DFT results

Within r2SCAN, orthorhombic B₄HoMo [Pbam, orthorhombic] is found to have an EFG tensor eigenvalue Vzz for Mo of -2.98 ×10²¹ V/m², an asymmetry parameter of the electric field gradient at Mo of 0.40, a magnitude of the Mo quadrupole coupling constant of 1.59 MHz and a highest-frequency Mo NQR line of 0.462 MHz.
Within r2SCAN, monoclinic Ag₃GaZn [C2/m, monoclinic] is found to have a shortest Ga–Ga distance of 2.44 angstrom, a shortest Zn–Zn distance of 2.58 angstrom, a nearest-neighbour bond length d(Ag–Ga) of 2.69 angstrom and a nearest-neighbour bond length d(Ag–Zn) of 2.70 angstrom.
Ba2AuGa4Al3 [P-4m2] was studied in r2SCAN, where its average QTAIM charge of Ba equals 1.19 e, its average QTAIM charge of Au equals -1.02 e, its average QTAIM charge of Ga equals -0.89 e and its average QTAIM charge of Al equals 0.73 e.
AcCr3(BO3)4 [R32] was studied in r2SCAN+U, where its volume equals 10.2 Å³ per atom.